Within PBEsol+DMFT, Co6BGe2 in P-62m is found to have a largest persistent d-electron local moment in the paramagnet of 0.502 Bohr magnetons and an instantaneous d-shell moment (maximum over sites) of 1.485 Bohr magnetons.

A V_Nb^{0} center (next to 9 Co, 3 Cu, 3 Nb and 1 Ti) in TiNb3Co7Cu in Cm (36-atom cell, from the pure elements) was studied in HSE06 (remark: doubtful: it includes the strain energy of another functional's geometry), where its energy of formation equals 2.61 eV.

Within SevenNet-l3i5 (machine-learned potential), the (100) surface of SrMoO4 in Cmcm (7.6 Å film) is found to have a surface energy γ of 0.20 J/m².

P substituting for Ge (site 1 of 2) in Si4CGe3 in P-4m2 (1 in 12) was studied in r2SCAN+SOC (remark: doubtful: it includes the strain energy of another functional's geometry), where its substitutional energy equals -0.36 eV.

NbWTe4 in Cm was studied in r2SCAN+rVV10, where its density of states N(E) averaged over approximately E_F ± 0.2 eV equals 0.467 states/eV per atom.

A Ga_In center in Sc2InAlC in P4/mmm (1 in 6) was studied in HSE06, where its substitutional energy equals -0.23 eV.

Ti6Al2P in P-62m was studied in MS0, where its density of states N(E) averaged over approximately E_F ± 0.4 eV equals 0.820 states/eV per atom.

Within PET-MAD-S 1.6 (machine-learned potential), Cu2W2O7 in P-1 is found to have a cell volume per atom of 12.2 Å³/atom.

Within GLLB-SC, a sheet of HfPt2S2Se4 in C2/m (2 layers) is found to have a directionally averaged hole effective mass (harmonic mean) of 0.790 m₀.

Within PET-OMAD-S (machine-learned potential), Hf3CP in Cmcm is found to have a θ_D^el of 392.0 K.

Cs2As3 in Fmmm was studied in evGW0@r2SCAN, where its calculated E_g equals 1.63 eV.

Within r2SCANh, a N_O center (site 2 of 2) in Mg2VO3 in Immm (1 in 18) (remark: doubtful) is found to have a total spin magnetic moment of the cell of 0.000 Bohr magnetons and a highest spin magnetic moment among all atomic sites of 2.341 Bohr magnetons.

KAlS2 in C2/c was studied in AM05, where its median optical transition energy E_med equals 7.074 eV.

Within PBEsol, a Sb_Si center in Ga2SiS in I-42d (25% Sb) is found to have a calculated largest spacing between adjacent energy levels near the Fermi level of 1.011 eV and a calculated E_LUMO − E_HOMO of 0.000 eV.

Within PBEsol, La3AlO in Cmcm (remark: without LO-TO splitting) is found to have an ω_max(Γ) of 310 1/cm.

Within PBEsol, Pd4Bi3 in I4/mmm (remark: without LO-TO splitting) is found to have an ω_max(Γ) of 139 1/cm.

Within HISS, ordered Mg0.5Zn0.5Te(010) surface in Pna21 (8.9 Å film) is found to have an ionization energy of 6.44 eV.

MgAu4CuAl2 in R-3m was studied in r2SCAN (remark: doubtful), where its density of states N(E) averaged over approximately E_F ± 0.4 eV equals 0.243 states/eV per atom.

Within MS0, a neutral W interstitial in WTi2SnS8 in C2/m (36-atom cell, from the pure elements) (remark: doubtful: it includes the strain energy of another functional's geometry) is found to have an energy of formation of 1.51 eV.

Within HSE06, a Ga_Hg center in AgHg2AlSe4 in I-42m (1 in 8) (remark: doubtful: it includes the strain energy of another functional's geometry) is found to have a substitutional energy of 0.13 eV.

A Pt_Mo center (site 1 of 2) in alpha-nickel molybdate in C2/m (1 in 4) was studied in N12 (remark: doubtful: the moment doesn't fit the electron count, so bands are partly filled on this k-mesh), where its calculated E_LUMO − E_HOMO equals 0.000 eV.

In5GaSe3S3 in P3m1 was studied in rVV10, where its E_form equals -0.55 eV atom⁻¹.

An O_i^{0} center in Sc2Co3Ga in R-3m (24-atom cell) was studied in PBEsol, where its density of states N(E) averaged over approximately E_F ± 0.4 eV equals 1.082 states/eV per atom, its spin polarisation near the Fermi level equals -15.40 %, its total spin magnetic moment of the cell equals 2.898 Bohr magnetons and its highest spin magnetic moment among all atomic sites equals 0.767 Bohr magnetons.

Au2FeCoF12 in P-1 was studied in r2SCAN+rVV10, where its avg. distance from Fe to its 2 NNs equals 1.807 angstrom.

Within HSE06, the (11-20) surface of LaTlSSe in R3m (8.6 Å film) is found to have an EA of 2.17 eV.

Cd2Hg2ZnSe5 in I-4m2 was studied in HSE06, where its lattice constant a equals 4.282 angstrom, its c-axis lattice parameter equals 30.48 angstrom, its volumetric mass density equals 6.455 g/cc, its average nearest-neighbor distance ⟨d_NN⟩ equals 2.613 angstrom and its minimum nearest-neighbour distance equals 2.511 angstrom.

Within r2SCAN, a (101) film of Nb2Pt (about 12 Å thick, with V for the outermost Nb) is found to have a density of states N(E) averaged over approximately E_F ± 0.2 eV of 0.931 states/eV per atom, a spin polarisation near the Fermi level of 7.88 % and a highest spin magnetic moment among all atomic sites of 2.381 Bohr magnetons.

Zr5Zn4Ga in P4/mmm was studied in PBEsol, where its cell volume per atom equals 17.8 Å³/atom.

MgLaRhSi2(100) surface in I-4m2 (8.2 Å film) was studied in PBEsol, where its surface energy γ equals 1.47 J/m².

A Nb_Ga center in beta-gallium telluride (1 in 16) was studied in r2SCAN (remark: doubtful: it includes the strain energy of another functional's geometry), where its substitutional energy equals 2.54 eV.

Within HSE06, KNaCu2Te2(11-20) surface in P-3m1 (11.0 Å film) is found to have a calculated smallest direct gap of 2.134 eV.

Within SOGGA, Zr2In(001) surface in C2/m (6.9 Å film) is found to have a density of states N(E) averaged over approximately E_F ± 0.2 eV of 1.116 states/eV per atom.